First-principles data

r²SCAN+rVV10 predicts that TaCl5 on β-Ga2O3(010) with a fluorinated surface of 2.9 terminal and 8.7 bridging F per nm² (coverage 0.73 per nm², intact) (remark: the surface is metastable, as it has a lower form) has a shortest Cl_ads–Ga_surf bond distance of 2.40 angstrom, a shortest Ta_ads–F_surf bond distance of 2.01 angstrom and a largest Δd(Ta-Cl) on adsorption of 0.252 angstrom.